{"compound": "rhombohedral InYSe₂", "space_group": "R3̄m, no. 166", "method": "HSE06 with spin-orbit coupling where it matters, at 300 K", "n-type DOS effective mass md* at the HSE06 level [m_e]": 3.00}
{"compound": "K2Zn3Se4", "space_group": "Ibam", "method": "HSE06 with spin-orbit coupling where it matters, at 300 K", "n-type DOS effective mass md* at the HSE06 level [m_e]": 0.22}
{"compound": "monoclinic ZnCu₂SiSe₂S₂", "space_group": "C2, no. 5", "method": "HSE06 with spin-orbit coupling where it matters, at 300 K", "n-type DOS effective mass md* at the HSE06 level [m_e]": 0.20}
{"compound": "orthorhombic CuGeAsS", "space_group": "Pca2₁, no. 29", "system": "carriers: electrons", "method": "HSE06 with spin-orbit coupling where it matters, at 300 K", "n-type DOS effective mass md* at the HSE06 level [m_e]": 1.19}
{"compound": "tetragonal Al₃AgAs₂Te₂", "space_group": "P4̄m2, no. 115", "method": "HSE06 with spin-orbit coupling where it matters, at 300 K", "n-type DOS effective mass md* at the HSE06 level [m_e]": 0.75}
{"compound": "monoclinic GaAuZnSe₃", "space_group": "Cm, no. 8", "method": "HSE06 with spin-orbit coupling where it matters, at 300 K", "n-type DOS effective mass md* at the HSE06 level [m_e]": 0.08}
{"compound": "rhombohedral In₆TeO₁₂", "space_group": "R3̄, no. 148", "method": "HSE06 with spin-orbit coupling where it matters, at 300 K", "n-type DOS effective mass md* at the HSE06 level [m_e]": 0.23}
{"compound": "orthorhombic Ta₂AsO₆F", "space_group": "Imma, no. 74", "method": "HSE06 with spin-orbit coupling where it matters, at 300 K", "n-type DOS effective mass md* at the HSE06 level [m_e]": 0.72}